First-principles data

When the reaction N-H* + Sn(NMe2)4 → N-Sn(NMe2)3* + HNMe2 (first ligand exchange) on β-Si3N4(0001) with 6.0 surface NH2 and 6.0 surface NH species per square nanometre (1.50 nm² cell) is calculated with r2SCAN+rVV10, the Bader charge of the reacting H atom at the transition state is 0.48 e and the Bader charge of the reacting Sn atom at the transition state is 2.17 e.
We ran r2SCAN+rVV10 on the reaction O-H* + InMe3 → O-InMe2* + CH4 (first ligand exchange) on silanol-terminated SiO2(101) in the α-cristobalite structure, αOH = 4.9 OH/nm² (single silanols only) (1.63 nm² cell) and found that its Bader charge of the reacting H atom at the transition state is 0.54 e, its Bader charge of the reacting In atom at the transition state is 1.40 e and its Bader charge of the reacting C atom at the transition state is -0.47 e.
When the reaction [C6H5N]H* + Hf(NEtMe)4 → [C6H5N]Hf(NEtMe)3* + HNEtMe (Hf(NEtMe)4 = tetrakis(ethylmethylamido)hafnium) at a full inhibitor layer of aniline (bound by aniline + OH* → C6H6N* + H2O; 4.2 per nm²) on OH-terminated amorphous HfO2 (6.7 OH nm⁻²) (1.19 nm² cell) is calculated with r2SCAN+rVV10 (remark: an unconfirmed saddle; one patch of a glass that a learned potential made), the Bader charge of the reacting H atom at the transition state is 0.45 e and the Bader charge of the reacting Hf atom at the transition state is 2.41 e.
When the reaction O-H* + MoO2Br2 → O-MoO2Br* + HBr on amorphous TiO2 with 4.1 OH per nm² (1.46 nm² cell) is calculated with r2SCAN+rVV10 (remark: one patch of a glass that a learned potential made), the Bader charge of the reacting H atom at the transition state is 0.36 e, the Bader charge of the reacting Mo atom at the transition state is 2.56 e and the Bader charge of the reacting Br atom at the transition state is -0.39 e.
When the reaction O-H* + HfCl4 → O-HfCl3* + HCl (first ligand exchange) on hydroxylated monoclinic ZrO2(-111), with 2.3 terminal OH, 2.3 bridging OH and 2.3 H2O per nm² (1.33 nm² cell) is calculated with r2SCAN+rVV10 (remark: charges from the smooth valence density), the Bader charge on the reacting H atom in the transition state is 0.44 e, the Bader charge on the reacting Hf atom in the transition state is 2.51 e and the Bader charge on the reacting Cl atom in the transition state is -0.46 e.
When the reaction Et* + H* → C2H6 (ligand's removal by adsorbed hydrogen; following C2H6 → Et* + H*) on Mo(110) clean surface (1.12 nm² cell) is calculated with r2SCAN+rVV10, the Bader charge of the reacting H atom at the transition state is -0.22 e.